Calculated properties

| Crystal | Case | Method | Remark | Electron Schottky barrier height with polarization pointing away from the interface [eV] | E_C − E_F at the interface that the polarisation points towards [eV] | Schottky barrier for holes Φ_Bp (P away from the contact) [eV] | p-type Schottky barrier with polarisation pointing towards the interface [eV] |
|---|---|---|---|---|---|---|---|
| shorted metal-ferroelectric-metal structure of Pca2_1 Hf₀.₅Zr₀.₅O₂(001) with Mo(110) as top and bottom electrodes | thickness: 8 cation planes, alloy: ordered, electrodes: bcc Mo strained to the film, model: abrupt, single-domain, P reference: cubic fluorite, top interface: 100% La on the outermost cation sites and 1/2 O removed per site, P direction: top to bottom | PBEsol on r²SCAN+rVV10 geometries | the same calculation in HSE06 missed its lab check | 1.98 | 1.20 | 2.05 | 2.83 |
| wurtzite-phase Al₀.₆₇Sc₀.₃₃N (0001) layer between two grounded Ti-terminated TiN (111) contacts | monodomain ordered-alloy ferroelectric (zigzag minority-cation chains) 8 cation layers thick, B1 TiN constrained to its in-plane lattice, abrupt interfaces | r²SCAN+rVV10 | the same calculation in HSE06 missed its lab check; the electrode is strained by up to 5.6% | 0.74 | 1.78 | 2.66 | 1.62 |
| shorted SrRuO₃(001)/BaTiO₃(001)/SrRuO₃(001) MFM stack (tetragonal P4mm ferroelectric, RuO₂ electrode termination) | 17-cation-layer film, BaO termination, biaxial epitaxial strain of -3%, SrRuO₃ (cubic perovskite) strained to the film lattice, abrupt monodomain model | PBEsol on r²SCAN+rVV10 geometries | the same calculation in HSE06 missed its lab check; sensitive to the k-mesh; sensitive to spin; carriers spilled into the film in r2SCAN+rVV10, so barriers and fields reflect a pinned band edge, not the interface | 0.96 | -0.28 | 0.90 | 2.15 |
| shorted metal-ferroelectric-metal structure of Pca2_1 Hf₀.₅Zr₀.₅O₂(111) with Ru(0001) as top and bottom electrodes | 6 cation planes thick, ordered alloy, hcp Ru strained to fit the film, abrupt single-domain model, polarization counted from cubic fluorite, with 1 O added for each outermost cation at its top interface, polarized away from the top interface | HSE06 band edges on the r²SCAN+rVV10 line-up | this method missed its lab check | 3.08 | 2.48 | 2.61 | 3.21 |
| short-circuited metal-insulator-metal stack (metal: Al(111), insulator: wurtzite Al₀.₆₇Sc₀.₃₃N(0001)) | single-domain film of 8 cation layers, minority cations ordered in zigzag chains, sharp interfaces, fcc Al electrodes strained to the film lattice | HSE06 band edges on the r²SCAN+rVV10 line-up | this method missed its lab check; an electrode reconstructed | 1.31 | 1.47 | 2.95 | 2.79 |
| a shorted capacitor of tetragonal (P4mm) PbTiO3 (001) between SrO-ended SrRuO3(001) electrodes | 17 cation planes thick, ending in TiO2, at -3% biaxial strain, cubic perovskite SrRuO3 strained to fit the film, abrupt single-domain model | TASK on r²SCAN+rVV10 geometries | the same calculation in HSE06 missed its lab check; sensitive to spin; carriers spilled into the film in r2SCAN+rVV10, so barriers and fields reflect a pinned band edge, not the interface | 2.61 | -0.58 | -0.07 | 3.12 |
| shorted metal-ferroelectric-metal structure of Pca2_1 Hf₀.₅Zr₀.₅O₂(001) with W(110) as top and bottom electrodes | 8 cation planes thick, ordered alloy, bcc W strained to fit the film, abrupt single-domain model, polarization counted from cubic fluorite, with 1/2 O added and 1/2 H added for each outermost cation at its top interface, polarized toward the top interface | PBEsol on r²SCAN+rVV10 geometries | the same calculation in HSE06 missed its lab check | 1.31 | 1.40 | 2.74 | 2.65 |
| short-circuited metal-insulator-metal stack (metal: Pt(111), insulator: wurtzite Al₀.₆₇Sc₀.₃₃N(0001)) | 8 cation planes thick, ordered alloy with zigzag chains of the rarer cation, fcc Pt strained to fit the film, abrupt single-domain model, with 1/3 N added for each outermost cation at its top interface, polarized away from the top interface | spin-polarized r²SCAN+rVV10 on geometries relaxed without spin | the same calculation in HSE06 missed its lab check | 2.26 | 2.13 | 1.02 | 1.16 |
| a shorted capacitor of wurtzite Al0.67Sc0.33N (0001) between Nb-ended NbN(111) electrodes | 8 cation planes thick, ordered alloy with zigzag chains of the rarer cation, rock-salt NbN strained to fit the film, abrupt single-domain model | RPBE on r²SCAN+rVV10 geometries | the same calculation in HSE06 missed its lab check; the electrode is strained by up to 5.0%; a band edge may be pinned at the Fermi level | 0.85 | 0.27 | 1.92 | 2.50 |
| a shorted capacitor of polar (Pca21) Hf0.5Zr0.5O2 (001) between Ti-ended TiN(111) electrodes | 8 cation planes thick, ordered alloy, rock-salt TiN strained to fit the film, abrupt single-domain model, polarization counted from cubic fluorite, with 1/2 O removed for each outermost cation at its top interface, polarized toward the top interface | LDA on r²SCAN+rVV10 geometries | the same calculation in HSE06 missed its lab check; the film became distorted at an interface | 0.67 | 0.51 | 3.30 | 3.46 |
| wurtzite-phase Al₀.₆₇Sc₀.₃₃N (0001) layer between two grounded N-terminated HfN (111) contacts | monodomain ordered-alloy ferroelectric (zigzag minority-cation chains) 8 cation layers thick, B1 HfN constrained to its in-plane lattice, abrupt interfaces | PBEsol in Quantum ESPRESSO on r²SCAN+rVV10 geometries | the same calculation in HSE06 missed its lab check; an electrode reconstructed | 1.65 | 0.92 | 1.00 | 1.73 |
| a shorted capacitor of polar (Pca21) HfO2 (111) between Mo-ended MoN(0001) electrodes | 6 cation planes thick, NiAs-type MoN strained to fit the film, abrupt single-domain model, polarization counted from cubic fluorite | TASK on r²SCAN+rVV10 geometries | the same calculation in HSE06 missed its lab check; the electrode is strained by up to 5.9% | 2.15 | 2.03 | 3.66 | 3.78 |
| a shorted capacitor of tetragonal (P4mm) KNbO3 (001) between Au(001) electrodes | 17 cation planes thick, ending in NbO2, fcc Au strained to fit the film, abrupt single-domain model | TASK on r²SCAN+rVV10 geometries | the same calculation in HSE06 missed its lab check; sensitive to the k-mesh; carriers spilled into the film in r2SCAN+rVV10, so barriers and fields reflect a pinned band edge, not the interface | -0.27 | -0.32 | 2.70 | 2.75 |
| tetragonal PbTiO₃(001) thin film (space group P4mm) with platinum (001) top and bottom electrodes shorted together | 16 cation planes thick, ending in TiO2 below and PbO above, fcc Pt strained to fit the film, abrupt single-domain model, polarized away from the top interface | TASK on r²SCAN+rVV10 geometries | the same calculation in HSE06 missed its lab check; a band edge is near the Fermi level in r2SCAN+rVV10, so carriers may spill into the film | 1.45 | 0.22 | 1.05 | 2.28 |
| a shorted capacitor of wurtzite AlN (0001) between Ta(110) electrodes | 8 cation planes thick, bcc Ta strained to fit the film, abrupt single-domain model | HSE06 band edges on the r²SCAN+rVV10 line-up | this method missed its lab check | 2.16 | 2.83 | 3.53 | 2.86 |
| short-circuited metal-insulator-metal stack (metal: Mo(110), insulator: wurtzite Al₀.₆₇Sc₀.₃₃N(0001)) | film thickness: 6 cation planes, alloy order: zigzag minority-cation chains, electrodes: bcc Mo strained to the film, interfaces: abrupt, single domain | LDA on r²SCAN+rVV10 geometries | the same calculation in HSE06 missed its lab check; the film is so thin that its interfaces distort its middle | 0.65 | 1.10 | 2.09 | 1.63 |